1. WH2(O)Cl2 + H2 → WH3(O)Cl + HCl protolysis transition state in the gas phase, singlet path: ωB97X-V imaginary frequency magnitude 602 1/cm, additional inter-reactant W–H bond distance 2.03 Å, Mayer bond index of the additional W–H bond joining the two reactants 0.20, Hirshfeld fragment charge (first reactant) -0.07 e
2. hydroxylated monoclinic HfO2(-111), with 2.3 terminal OH, 2.3 bridging OH and 2.3 H2O per nm², N atom (bonded to 2 C and Hf; N-C 1.44 to 1.46 Å, N-Hf 2.04 Å) of intact adsorbed Hf(NMe2)4, coverage 0.76 per nm²: r²SCAN ΔSCF on r²SCAN+rVV10 geometries (remark: not checked against measurements; at best metastable, as a reacted form is lower; a bond of the surface opens) N 1s core-level shift with respect to N bound to 2 C and Hf in gas-phase Hf(NMe2)4 -0.57 eV, initial-state component of the N 1s XPS chemical shift with respect to N bonded to 2 C and Hf in gaseous tetrakis(dimethylamido)hafnium 0.47 eV, N 1s BE shift, final-state part (ref. N bonded to 2 C and Hf in TDMAH gas) -1.04 eV
3. amorphous In-Ga oxide (In:Ga = 1:5), O atom (bonded to 1 In and 2 Ga; 2.88 Å from the defect) at interstitial H (charge +1; as a hydroxyl; nearest metals Ga at 2.3 Å, Ga at 2.5 Å, In at 2.5 Å, Ga at 2.6 Å and Ga at 3.0 Å): LAK on r²SCAN geometries (remark: such values missed their lab check; a learned potential made the glass) electric quadrupole coupling constant C_Q of the O-17 nucleus 3.81 MHz
4. C diffusion along the coincidence interface of Cu(111) with two sheets of graphene, matched at 12:13 surface cells, rotated by 16.1°, graphene strained by -1.5% and -1.5%: RPBE+D4 (remark: the same calculation in r2SCAN missed its lab check; an idealized interface; its electronic state is unsure; its dispersion energy is unsure) total activation energy for diffusion along [-101] 0.33 eV, total activation energy for diffusion along [1-21] 0.33 eV, activation energy in the easiest direction minus the bulk value -0.90 eV, Q_gb − Q_v + E_seg (minimum over directions, E_seg < 0 for segregation) -1.21 eV
5. diamond(111), with one H on each top C atom, after adsorbing 18.3 O per nm², 0.88 nm² cell: r²SCAN+rVV10 (remark: this method missed its lab check on level shifts) vacuum level offset between the modified and unmodified surfaces (modified minus unmodified), referenced to the bulk-like region of the slab 1.95 eV
6. [Ca(C4H4O6)(OH)(H2O)5]⁻ dissolved in water, pentagonal bipyramidal, singlet, ligand bound by 1 carboxyl O, protonated at alcohol O ×2; ligand, in any protonation state: L-tartrate: ωB97M-V/SMD//B3LYP-D4 with 12 explicit outer waters net IAO charge on the outer-sphere waters -0.30 e
7. AlNi3 (Pm-3m, #221), sulfur trapped by the nickel vacancy, S next to 8 Ni and 4 Al: r2SCAN meta-GGA (remark: run without spin, though r2SCAN would give the crystal moments) closest S-Ni contact 2.42 Å, closest S-Al contact 2.67 Å, off-center displacement of S from the vacancy at the nearest ideal Ni site 0.00 Å
8. a Si vacancy with added H near the interface of Si4O5N2 on Si(001), 3.4 Å into the Si from interface 1: HISS (remark: one site in one model; a nearby site is lower; a lower state of another sort isn't counted; a broken-symmetry spin state; not checked against measurements) passivation energy relative to H2 molecules (negative if exothermic) with the Fermi level at Si midgap -1.10 eV
9. reaction Rh(C2H4)2(acac)* → Rh(C2H4)(acac)* + C2H4* on Rh(111) precovered with 11.4 Al per nm², 1.57 nm² cell, acac: acetylacetonate: rev-vdW-DF2 (remark: the layer has a lower arrangement that the search missed; the barrier may be far too high, as the path may not begin at the reactant's lowest pose; the surface itself rearranges; the search may have missed a lower arrangement of the layer) breaking Rh-C bond distance at the TS 2.56 Å, rigid-slab imaginary frequency at the first-order saddle point, given as a positive number 133 1/cm, Bader charge on the adsorbate in the transition state (net) -4.06 e, ZPE(TS) − ZPE(reactant state) -0.02 eV
10. *HfH(NH2)Cl → *Hf(NH2)Cl + *H on the Hf/N-terminated HfN(100) facet: rev-vdW-DF2 breaking Hf-H bond distance at the TS 3.36 Å, rigid-slab imaginary frequency at the first-order saddle point, given as a positive number 322 1/cm, Bader charge on the adsorbate in the transition state (net) -0.76 e, ZPE(TS) − ZPE(reactant state) -0.06 eV
11. Si(100)-(2×1) surface made up of H–Si–Si–OH dimers with all OH groups on one side of the row, loss peak (mostly the O-H stretch of hydrogen-bonded OH bonded to Si) in the infrared difference spectrum (after less before, reacting groups only, field normal to the surface, 20 cm-1 line width) of the step O-H* + O-MoO2Cl* → (O)2MoO2* + HCl (earlier: MoO2Cl2 binds at O-H and loses Cl as HCl), 1.2 nm² cell: r²SCAN+rVV10 (remark: the product may have lower forms) vibrational frequency in the harmonic approximation 3566 1/cm
12. Ga2O3 (amorphous), O atom (bonded to 3 Ga at 1.87 to 1.93 Å) (the 3rd highest in coupling of 3 such), defect-free, quenched sample 8: HSE06 on r²SCAN geometries (remark: such values missed their lab check; a learned potential made the glass) electric quadrupole coupling constant C_Q of the O-17 nucleus 2.56 MHz
13. bare Cu2O(111), O atom (bonded to C, and to 2 Cu of the surface) of intact adsorbed Mo(CO)6, coverage 0.81 per nm²: PBEsol ΔSCF on r²SCAN+rVV10 geometries (remark: not checked against measurements; another termination may be more stable; the surface is metastable, as it has a lower form; partly dissociated, with a bond stretched by over 18%; includes a rearrangement of the slab; a bond of the surface opens; less sure, as electrons probably drifted into a level that the hole pulls down) ΔE_B(O 1s) vs. O bonded to C in gas-phase molybdenum hexacarbonyl -3.20 eV
14. rock-salt MgO, complex of Ga substituting for Mg and a Mg vacancy (Ga_Mg–V_Mg), charge 0, spin 1/2, about Cs symmetry, nucleus: Ga with 6 O at 1.95 to 2.13 Å, part of the defect, 4.6 Å from the atom with the most spin: r²SCAN on HSE06 geometries (remark: HSE06, which gave the structure, may spread the hole too far) ⁶⁹Ga nuclear quadrupole coupling eQV_zz/h -8.39 MHz, atomic spin population (Voronoi partitioning) 0.000 electrons
15. polar orthorhombic (Pca21) Hf0.5Zr0.5O2 with Sr on 3.12% of the cation sites and compensating vacancies on 1.56% of the O sites, clamped to the polar phase's (001) plane at +3% biaxial strain, in its own lowest orientation, one quasi-random Zr16Hf15SrO63 cell: r2SCAN meta-GGA (remark: not checked against measurements) smallest pseudocubic lattice constant 4.986 Å, b_pc (a_pc ≤ b_pc ≤ c_pc) 5.209 Å, largest of the three pseudocubic cell lengths 5.436 Å
16. the reaction AlH(iPr-amd)* → AlH* + iPr-amd* on Al/Cu-terminated η2-CuAl(001) (axes b < c < a), iPr-amd: N,N'-diisopropylacetamidinate: r²SCAN+rVV10//rev-vdW-DF2 (remark: this method puts whole depositions too far uphill) ΔE_rxn (species adsorbed separately) 0.17 eV
17. RhSi (Pnma, #62), Ag diffusion by exchange with a vacancy, on Rh's site, paired with a vacancy of Rh, axes b < a < c: r2SCAN meta-GGA (remark: not checked against measurements; an upper bound; activation energies built on it missed their lab check) migration energy along [010] 3.18 eV, upper bound on E_m for in-plane migration in (001) 3.32 eV, upper limit on the migration energy for diffusion in all three dimensions 3.40 eV, peak energy of the highest impurity–vacancy exchange step, measured from the most strongly bound impurity–vacancy pair 2.36 eV
18. wurtzite-type Al0.67Sc0.33N(0001) capacitor with Ti-terminated TiN(111) electrodes at zero bias, 8 cation planes thick, ordered alloy with zigzag chains of the rarer cation, rock-salt TiN strained to fit the film, abrupt single-domain model, with W in place of the metal of the electrode's first plane at its top interface, at the top electrode: PBEsol with a finer k-mesh on r²SCAN+rVV10 geometries (remark: the same calculation in r2SCAN+rVV10 missed its lab check; the electrode is strained by up to 5.6%; an electrode reconstructed; includes any change in the interface's bonding) n-type Schottky barrier for P away from the electrode relative to P toward it -0.63 eV
19. Ge self-diffusion along the Σ9 (221)[1-10] symmetric tilt grain boundary in diamond-cubic Ge, charge 0: DFT (PBEsol) (remark: not checked against measurements) total activation energy for diffusion along [1-10] 2.48 eV, total activation energy for diffusion along [11-4] 2.82 eV
20. gaseous Zr(NMe2)3(OSiH3), name: tris(dimethylamido)(siloxo)zirconium: G0W0@ωB97X-D3(BJ)//ωB97X-D3(BJ) (remark: not checked against measurements) BE of occupied level 13 (levels counted from the highest, degeneracies grouped) 19.7 eV, BE of occupied level 14 (levels counted from the highest, degeneracies grouped) 22.8 eV, BE of occupied level 15 (levels counted from the highest, degeneracies grouped) 26.9 eV, BE of occupied level 16 (levels counted from the highest, degeneracies grouped) 28.5 eV, BE of occupied level 17 (levels counted from the highest, degeneracies grouped) 36.1 eV
21. amorphous Ga-Zn-O with Ga:Zn = 1:2, Zn atom (bonded to 4 O at 1.89 to 2.12 Å), defect-free, quenched sample 7: r2SCAN meta-GGA (remark: such values missed their lab check; a learned potential made the glass) electric quadrupole interaction constant C_Q(⁶⁷Zn) 21.1 MHz, quadrupolar asymmetry parameter η_Q 0.61
22. amorphous mixed oxide of indium, gallium and zinc in the atomic proportions 2:1:3, O atom (of a hydroxyl; neighbours Ga at 1.88 Å (which has 3 O), Ga at 1.96 Å (5 O); H at 0.987 Å; 0.99 Å from the defect) at interstitial H (charge -1; as a hydroxyl; nearest metals Zn at 2.4 Å, Ga at 2.5 Å, Ga at 2.5 Å, Ga at 2.6 Å and Zn at 3.3 Å): r²SCAN ΔSCF (remark: a learned potential made the glass; metals trap two of the electrons, and in HSE06 such forms are almost never as stable as charge +1; includes a lasting rearrangement of the glass; without the cell's charged background, about 0.2 eV higher per unit of positive charge) O 1s core-level binding energy shift relative to the O average in the defect-free film 0.71 eV
23. Ir6 on F-terminated α-Al2O3(0001) (bridging F density 15.3 nm⁻²), unreacted with the surface: HSE06+D3(BJ)//r²SCAN+rVV10 (remark: the same calculation in r2SCAN+rVV10 missed its lab check; the flat form isn't level) flat-lying to heaped or upright conversion energy -0.56 eV
24. Be/Si co-doped rocksalt AlN with 16.7% Be and 16.7% Si on the cation sites, stress-free, one quasi-random Al32Be8Si8N48 cell: r2SCAN meta-GGA (remark: the same calculation in r2SCAN+rVV10 missed its lab check) total energy difference with respect to the wurtzite phase 502.2 meV per formula unit